crystal, symmetry, system, functional, remark, density of states at the Fermi level [states/eV per atom]
Bi₂TiAlO₆, "P4/mmm, no. 123", at p = 9 GPa, PBE+U, -, 0.306
Pb₆PAs₃, "R3̄m, no. 166", "(0001) biaxial strain, ε_∥ = +1.5%, ε_⊥ = 0", LAK, "doubtful: the k-mesh, or the interpolation on it, may be too coarse", 0.096
CoPd3Si4, Pm, -, DFT-PBE, -, 0.267
CaHoPd₂, "Fm3̄m, no. 225", -, DFT-PBE, not the ground state; doubtful, 7.737
TiVSi₂, "Cmmm, no. 65", -, DFT-PBEsol, -, 0.654
Au₂BrI, "Amm2, no. 38", -, DFT (LDA), -, 0.084
Mg₂LiPd₃In₂, "P4̄m2, no. 115", -, optB88-vdW, -, 0.334
scandium nitride, "Fm3̄m, no. 225", at p = 9 GPa, DFT-PBE, -, 0.024